First-principles data

compound  symmetry  system  theory  remark  result
CHNH₂ on Al-terminated NiAl(100)  -  -  optB88-vdW//rev-vdW-DF2  the same calculation in rev-vdW-DF2 missed its lab check  formation energy w.r.t. CH₄(g) + NH₃(g) + H₂(g) 0.17 eV
monoclinic ZrO₂  -  Y–C complex (Y_Zr–C_O), charge +3, at a 3-fold site of O, C1 symmetry, local vibrational mode: the 2nd highest of 3, mainly a stretch of O-C  RPBE at r²SCAN's lattice  its lab check passed, but had no case like this  wave number within the harmonic approximation 1147 cm^-1
α-cristobalite SiO2(101) with 4.9 single silanols per nm²  -  F atom (in a molecule with no bond to the surface; bonded to I; F-I 1.83 Å) of intact adsorbed IF5, coverage 0.61 per nm²  r²SCAN ΔSCF on r²SCAN+rVV10 geometries  its lab check passed, but had no case like this; less sure, as electrons probably drifted into a level that the hole pulls down  F 1s core ionization energy (relative to the vacuum level of the surface with no adsorbate, calibrated using one experimental peak) 692.70 eV
O vacancy with added F near the Al₂O₃/Ga-terminated GaAs(001) interface  -  0.1 Å into the amorphous Al2O3 from interface 1, the upper cation-terminated (001) face of GaAs against Al2O3  HISS  one site in one model; the same calculation in HSE06 missed its lab check  +1/-1 CTL relative to the GaAs VBM 1.42 eV
gaseous InMe3(OMe2)  -  name: (dimethyl ether)trimethylindium  CCSD(T)//ωB97X-D3(BJ)  not checked against measurements; the ion is at best metastable; a dipole-bound anion wouldn't show in this basis  AEA to a weakly bound anionic complex of fragments -0.09 eV
Si(100)-(2×1) passivated with one Cl per dimer atom (two per dimer)  -  etch step Cl(g) → Cl (on its neighbour Si), with none of the surface's bonds parted (the first reaction of Cl• near the C-Si back bond of (*Si)2(*SiCl)CCl; C in place of the reacting Si atom), 1.18 nm² surface cell  r²SCAN+rVV10  a structure isn't fully relaxed; its electronic state is in doubt; the etchant has already bound at the start; the saddle may be that of another motion  ΔE_ZPE for the forward barrier, taken from the beginning of the path -0.03 eV
pristine (100) facet of MgO  -  one impact of a neutral 5 eV H atom, incident along the normal, aimed at a point 0.1 Å from the highest Mg atom, on a line that passes 0.10 Å from Mg at the top and 0.09 Å from O 2.1 Å below the top, slab at 0 K, depths below the host's highest atom, negative above it  r²SCAN molecular dynamics  one trajectory, not a mean  projectile kinetic energy E_k at time 12.7 fs 4.48 eV; projectile kinetic energy E_k at time 14.8 fs 4.48 eV; projectile kinetic energy E_k at time 17 fs 4.42 eV
a bilayer of PtSSe (S-Pt-Se from the bottom) on PtS2 in AbC CaB stacking  -  sites lettered from the bottom, anions in capitals, strained to a common lattice  optB86b-vdW  not checked against measurements  dipole potential step (upper vacuum relative to lower vacuum) 703.7 mV
HfZrO₄  Pc  H–vacancy complex (Hᵢ–V_O), at an O site coordinated by 2 Hf and 2 Zr (mean distance 2.19 Å), magnetic moment 0 μB in charge state -1 and 1 μB in charge state -2, metastable configuration in charge state -2  DFT-HSE06  -  (−1/−2) thermodynamic transition level above the valence band edge 5.33 eV; (−1/−2) thermodynamic transition level below the conduction band edge 0.29 eV
gaseous HfCl4(CO)  -  name: carbonyltetrachlorohafnium  CCSD(T)//ωB97X-D3(BJ)  not checked against measurements  vertical ionization potential 11.65 eV; adiabatic IP 10.70 eV; electron affinity at the fixed neutral geometry 0.72 eV; adiabatic electron affinity E_ea 1.79 eV; VDE (anion) 2.74 eV
amorphous oxide with a metal composition of In:Ga:Zn = 1:1:4  -  Zn atom (bonded to 4 O; 3.58 Å from the defect) at interstitial H (charge -1; as a hydroxyl; nearest metals Zn at 2.5 Å, Zn at 2.7 Å, Zn at 2.8 Å, Zn at 2.8 Å and Ga at 3.0 Å)  DFT-r2SCAN  not checked against measurements; a learned potential made the glass; metals trap two of the electrons, and in HSE06 such forms are almost never as stable as charge +1; without the cell's charged background, about 0.2 eV higher per unit of positive charge; with the core hole its sign may differ  initial-state Zn 1s core-level binding energy shift relative to the Zn average in the defect-free film 0.25 eV; initial-state Zn 1s core-level binding energy shift relative to the same atom in the defect-free structure 0.11 eV
Fe_4/RuAl(110) (clean surface)  -  no reaction with the surface  r²SCAN+rVV10  this method missed its lab check; the program warned about an electronic state; the slab's magnetism may be an artefact  total energy difference, heaped or upright configuration minus flat-lying configuration 1.46 eV
SiO₂/4H-SiC structure (polar faces) after nitridation  -  C atom (bonded to 3 Si at 1.80 to 1.82 Å; 1.9 Å from the defect's centre; 3.4 Å into the 4H-SiC from the interface at the C face (000-1) of 4H-SiC) at interstitial H (charge -1; 2.1 Å into the 4H-SiC from the interface at the C face (000-1) of 4H-SiC) in a stack  HSE06 ΔSCF  atoms' shifts narrowly missed their lab check; one small model of the interface  C 1s core-level shift (CLS) referenced to the average binding energy inside the 4H-SiC with the defect absent -1.85 eV
amorphous In-Ga mixed oxide with a molar In-to-Ga ratio of 2:1  -  O atom (bonded to 3 In and 1 Ga; 2.87 Å from the defect) at an O vacancy holding two H (charge 0; as two H on metals; the missing O was bonded to 2 In and 2 Ga; nearest metals In at 1.9 Å, Ga at 2.1 Å, In at 2.1 Å, Ga at 2.9 Å and Ga at 3.4 Å)  HSE06 on r²SCAN geometries  such values missed their lab check; a learned potential made the glass; includes a lasting rearrangement of the glass  nuclear quadrupole coupling constant C_Q of ¹⁷O -2.03 MHz
transition state of the gas-phase ligand exchange TiCpCl3 + SiH3N(CH3)2 → Ti(N(CH3)2)CpCl2 + SiH3Cl  -  reaction path with spin multiplicity 1  ωB97X-D3(BJ)  -  breaking Ti–Cl bond length 2.87 Å; MBO(Ti–Cl) for the breaking bond 0.31; breaking Si–N bond length 2.33 Å; MBO(Si–N) for the breaking bond 0.31; bond-forming Ti···N distance 1.98 Å; forming-bond Ti-N Mayer BO 0.82
YAG (Y₃Al₅O₁₂)  Ia3̄d  Pd substitutional on Al (Pd_Al), Wyckoff 16a site, 6-fold coordinated by O, mean neighbour distance 1.92 Å  G0W0 from r²SCAN + r²SCAN relaxation energies  less sure for a partly filled d or f shell; the host's gap may be too narrow; not converged with the cell's size; not checked against measurements  (+1/0) thermodynamic transition level above the valence band edge 3.31 eV
additional He atom in a-Ti₃₅Al₁₅N₅₀  -  in one cell, at the most stable site, with nearby atoms N 2.40, N 2.44, N 2.47, Al 2.51, N 2.64, Al 2.73, N 2.73, Al 2.86, Ti 2.92, Ti 2.94, Ti 2.97, Ti 2.98, Ti 3.17, Ti 3.47, Ti 3.69 Å away, without zero-point energy  RPBE on rescaled r²SCAN geometries  not checked against measurements; the glass itself settled at a site, which makes this unsure; a learned potential made the glass  ΔE_sol,min per atom (He gas reference) 0.77 eV
the second transition state in the aqueous cleavage of the Y-O bond of Y(OH)F(H2O)-OY(OH)2(H2O) (a cluster model of Y2O3) by F⁻  -  3 further explicit waters, etchant at 1 mol/L, a path on which the metal first binds the new group; at this point: Y-O breaks and H transfer  B3LYP-D4/C-PCM  -  distance between the central Y and the leaving O 2.627 Å; imaginary frequency magnitude 718 cm^-1
layer of (100)-oriented o-Hf₀.₅Zr₀.₅O₂ with an amorphous SiO₂ underlayer  -  Hf atom (bonded to 6 O at 1.95 to 2.32 Å; 2.7 Å from the defect's centre; 1.3 Å into the orthorhombic Hf0.5Zr0.5O2 from the interface) at an O vacancy (charge +2; 3.0 Å into the orthorhombic Hf0.5Zr0.5O2 from the interface) in a stack  HSE06 ΔSCF  atoms' shifts narrowly missed their lab check; one small model of the interface; the alloy is an ordered stand-in; the frozen core made Hf's shifts 21% too large in test molecules  Hf 4f core-level binding energy shift, referenced to the mean line inside orthorhombic Hf₀.₅Zr₀.₅O₂ without the defect 0.20 eV
atomic O on the stepped Rh(211) surface  -  the most weakly bound atom of an adsorbed layer of 5.6 O atoms/nm² (4 per cell), with the others left on the surface, most stable site  rev-vdW-DF2  -  magnitude of the largest host-atom displacement from all O in the simulation cell 0.26 Å; total host strain energy E_strain from all O atoms in the cell 0.79 eV
Cl-covered Ge(001)-2×1  -  reaction GeH2(g) + Cl* → GeH2Cl* (insertion in a surface bond) at a surface Ge atom, 2.56 nm² cell  ωB97M-V//r²SCAN+rVV10  not checked against measurements; a barrierless path may exist; a lower path may exist  highest minimum-to-saddle barrier 0.06 eV
cubic OsSi  Pm3̄m  vacancy–O complex (V_Si–Oᵢ)  LAK + defect scattering theory  not checked against measurements; spin-orbit coupling would change it  residual resistivity increase per at.% of defects, dilute limit 49.6 μΩ cm per at.%
amorphous InGaZnO₄ cooled from the melt at 3 K/ps  -  In atom (bonded to 5 O; 3.95 Å from the defect) at an O vacancy holding one H (charge -1; as H on metal; the missing O was bonded to 1 In, 1 Ga and 2 Zn; nearest metals Zn at 1.3 Å, Ga at 1.9 Å, Zn at 1.9 Å, In at 2.6 Å and Ga at 3.2 Å)  LAK on r²SCAN geometries  such values missed their lab check, which had only other elements; a learned potential made the glass; it may ionize in a larger cell; metals trap two of the electrons, and in HSE06 such forms are almost never as stable as charge +1; the sign means little, as η is near 1  ¹¹⁵In quadrupole coupling C_Q (eQV_zz/h) 88 MHz
diffusion of the pair of substitutional Ge and a vacancy on Si sites along the (114)[1-10] symmetric tilt grain boundary in C11b WSi2  -  -  DFT-r2SCAN  not checked against measurements; may be too low, as the bulk's cell is small  point-defect segregation energy from bulk WSi₂ (negative if exothermic) -2.50 eV
amorphous oxide with a metal composition of In:Ga:Zn = 2:1:2  -  O atom (bonded to 2 In and 1 Ga; 3.90 Å from the defect) at interstitial H (charge -1; as a hydroxyl; nearest metals Zn at 2.4 Å, In at 2.5 Å, Zn at 2.7 Å, In at 2.9 Å and In at 3.0 Å)  LAK on r²SCAN geometries  such values missed their lab check; a learned potential made the glass; it may ionize in a larger cell; metals trap two of the electrons, and in HSE06 such forms are almost never as stable as charge +1  nuclear quadrupole coupling constant C_Q of ¹⁷O 4.96 MHz
tetragonal ZrAl₃  I4/mmm  D0₂₃, sheared on (001) toward [110] under pure shear stress, all other stresses relaxed  DFT-PBEsol  the same calculation in r2SCAN missed its lab check  theoretical shear strength at the first true-stress peak 12.7 GPa
W_2/GaN(101̄0) (clean surface)  -  lowest-energy structure found, unreacted with the surface  r²SCAN+rVV10  this method missed its lab check; the intact adatom is only metastable; rests on an intact structure that is metastable against reacting with the surface  binding energy per atom relative to isolated adatoms (positive = bound) 0.76 eV; energy to remove one atom from the cluster as an isolated adatom 1.52 eV
gaseous ZnF(NH2)  -  name: amidofluorozinc  binary-encounter-Bethe (BEB) theory on Hartree-Fock orbitals with an ωB97M-V threshold  this method missed its lab check  σ_max (total electron-impact ionization) 6.14 Å²
SiO₂/Si₀.₅Ge₀.₅(001) strained to Si  -  Si dangling bond (backed by two Si and one Ge, a model of the Pb1 centre) near the interface, 1.0 Å into the Si0.5Ge0.5 from interface 1, total charge 0, reaction: Si-H → bare Si + H on a nearby anion  DFT-HSE06  one path at one site in one model; this method missed its lab check  forward reaction barrier 2.60 eV; reverse activation energy 0.18 eV; energy of reaction (final minus initial state) 2.41 eV
amorphous SiO_x network with stoichiometry x = 1.5 (represented by Si₄₄O₆₆)  -  reaction Si-O + H2 → Si-H + H-O of one molecule with one Si-O bond, at one 1.65 Å bond picked for a low product, with the attacked Si bonded to 2 O and 2 Si, and the leaving O to 2 Si at an angle of 153° to the bond  rev-vdW-DF2 on r²SCAN+rVV10 geometries  barely checked against measurements; the glass is a bond-switching model; probably about 0.2 eV too low, to judge by coupled cluster on molecules  reaction barrier measured from the free molecule and the empty glass 1.99 eV; E_a (from the molecule's lowest state next to the bond) 1.90 eV
wurtzite AlN  P6₃mc  Ge–Ge complex (Ge_Al–Ge_Al), charge -1, spin 1/2, about Cs symmetry, nucleus: N with 3 Al at 1.81 to 1.93 Å and 1 Ge at 1.88 Å, 1.88 Å from the atom with the most spin  DD-PBE0 on HSE06 geometries  this charge is never the stable one  isotropic hyperfine parameter A_iso of ¹⁴N 19.9 MHz; dipolar hyperfine coupling T of ¹⁴N (A∥ = A_iso + 2T) 5.46 MHz; C_Q(¹⁴N) -2.21 MHz; net spin within the atom's Voronoi cell 0.117 electrons
interstitial hydrogen near the SiO₂-on-Si₀.₇₅Ge₀.₂₅(001) interface, Si₀.₇₅Ge₀.₂₅ strained to Si  -  0.9 Å deep in the amorphous SiO₂ measured from interface #2, number of bonds: 1 to O for charge +1 e, 1 to Si for charge -1 e  TASK  one site in one model; shallow levels aren't counted; its rebonding leaves an atom further out short of a bond; a lower state of another sort isn't counted  stable charge state at the VBM of Si₀.₇₅Ge₀.₂₅ 1 e; stable charge state at the CBM of Si₀.₇₅Ge₀.₂₅ -1 e